Computed values

| formula | system | theory | remark | stable charge with the Fermi level at the VBM of GaAs [e] | stable charge with the Fermi level at the CBM of GaAs [e] |
|---|---|---|---|---|---|
| As dangling bond (backed by two Ga and one As) with Se in place of the As near the interface of Al2O3 on As-terminated GaAs(001) | interface 2: GaAs(001)/Al₂O₃, lower GaAs face, As termination, 1.2 Å into GaAs | TASK | one site in one model; shallow levels aren't counted | 0.00 | -2 |